Calculated properties

| compound | system | functional | remark | result |
|---|---|---|---|---|
| a-SiO₂ slab with 4.1 surface OH per nm² | reaction O-[C3H9Si]* + Ir(acac)3 → O-Ir(acac)2* + [C3H9Si]acac (Ir(acac)3 = tris(acetylacetonato)iridium) at a full inhibitor layer of (dimethylamino)trimethylsilane (bound by SiMe3(NMe2) + H* → SiC3H9* + C2H7N; 2.8 per nm²), less one molecule per cell,, 1.45 nm² supercell | HSE06-D3(BJ)//r2SCAN+rVV10 | not checked against measurements; a higher saddle may lie on the way; one patch of a glass that a learned potential made; the slab has a lower form | ΔETS (vs. separated reactants) 2.42 eV; Ea from the adsorbed state 3.32 eV |
| bare (110) face of molybdenum | reaction Hf(MeCp)2Me(OMe) → Hf(MeCp)2Me* + OMe* (Hf(MeCp)2Me(OMe) = methoxo(methyl)bis(methylcyclopentadienyl)hafnium), 1.12 nm² supercell | RPBE//r2SCAN+rVV10 | r2SCAN+rVV10 missed its lab check on barriers; a higher saddle may lie on the way; crowded by its periodic images | ΔETS (vs. separated reactants) 1.48 eV |
| bare (0001) face of ruthenium | reaction HfCl4 → HfCl3* + Cl* at a full inhibitor layer of benzenethiol (bound by PhSH → C6H5* + S* + ½ H2; 1.9 per nm²), 1.57 nm² supercell | rev-vdW-DF2//r2SCAN+rVV10 | not checked against measurements; a higher saddle may lie on the way; from a constrained structure, not a true saddle; the inhibitors move aside, over an unknown barrier | ΔETS (vs. separated reactants) 0.07 eV; Ea from the adsorbed state 0.50 eV; ΔETS, inhibited minus uninhibited surface, each at its best site 2.39 eV |
| a-Al₂O₃ slab with 7.2 surface OH per nm² | reaction O-H* + AlMe2(OiPr) → O-AlMe2* + iPrOH (AlMe2(OiPr) = isopropoxodimethylaluminium) at a full inhibitor layer of acetylacetone (enol) (bound by Hacac + OH* → C5H7O2* + H2O; 3.6 per nm²), less one molecule per cell,, 1.11 nm² supercell | optB88-vdW//r2SCAN+rVV10 | not checked against measurements; from a constrained structure, not a true saddle; one patch of a glass that a learned potential made; the slab has a lower form | ΔETS (vs. separated reactants) -0.98 eV; Ea from the adsorbed state 0.46 eV; ΔETS, inhibited minus uninhibited surface, each at its best site 1.43 eV |
| non-crystalline Si₃N₄ with 4.3 surface NH₂ and 4.3 surface NH per square nanometer | reaction Mo(CO)6 → MoC6O6(NH2)* (in which the surface's Si-N bond parts, with what it took from the surface in brackets) at a full inhibitor layer of benzenethiol (bound by PhSH + NH2* → C6H5S* + NH3; 3.4 per nm²), less one molecule per cell,, 1.16 nm² supercell | rev-vdW-DF2//r2SCAN+rVV10 | not checked against measurements; its edge-sharing tetrahedra may be unusually reactive; one patch of a glass that a learned potential made; the slab has a lower form | ΔETS (vs. separated reactants) 1.18 eV; Ea from the adsorbed state 1.58 eV; ΔETS, inhibited minus uninhibited surface, each at its best site 0.14 eV; reaction energy from the separated reactants to the adsorbed products -0.17 eV |
| a-HfO₂ slab with 6.7 surface OH per nm² | reaction O-H* + HfCp2Cl2 → O-Hf(C5H5)2Cl* + HCl (HfCp2Cl2 = dichlorobis(cyclopentadienyl)hafnium) at a full inhibitor layer of butanethiol (bound by BuSH + OH* → C4H9S* + H2O; 3.3 per nm²), less one molecule per cell,, 1.19 nm² supercell | rev-vdW-DF2//r2SCAN+rVV10 | not checked against measurements; from a constrained structure, not a true saddle; one patch of a glass that a learned potential made | ΔETS (vs. separated reactants) -0.57 eV; Ea from the adsorbed state 0.20 eV; ΔETS, inhibited minus uninhibited surface, each at its best site -0.22 eV |
| bare (111) face of copper | reaction [C6H5N]H* + RuO4 → [C6H5N]ORuO2(OH)* at a full inhibitor layer of aniline (bound by aniline → C6H6N* + ½ H2; 5.4 per nm²), less one molecule per cell,, 1.48 nm² supercell | r2SCAN+rVV10 | not checked against measurements | ΔETS (vs. separated reactants) 0.28 eV; reaction energy from the separated reactants to the adsorbed products -1.76 eV |
| bare W(110) | reaction MoOF4 → MoF4* + O* at a full inhibitor layer of acetylacetone (enol) (bound by Hacac → C5H7O2* + ½ H2; 2.7 per nm²), less one molecule per cell,, 1.48 nm² cell | rev-vdW-DF2//r2SCAN+rVV10 | not checked against measurements; its electronic state is in doubt | ΔETS (vs. separated reactants) -3.66 eV; Ea from the adsorbed state 0.30 eV; ΔETS, inhibited minus uninhibited surface, each at its best site -0.07 eV; reaction energy from the separated reactants to the adsorbed products -4.49 eV |
| pristine TiN(100) | reaction RuO4 → RuO3* + O* at a full inhibitor layer of 1,3-dimethylimidazol-2-ylidene (bound by IMe → C5H7N2* + ½ H2; 3.4 per nm²), less one molecule per cell,, 1.78 nm² supercell | r2SCAN+rVV10 | not checked against measurements; from a constrained structure, not a true saddle; its electronic state is in doubt; other bonds change too | ΔETS (vs. separated reactants) -7.89 eV; ΔETS, inhibited minus uninhibited surface, each at its best site -0.90 eV |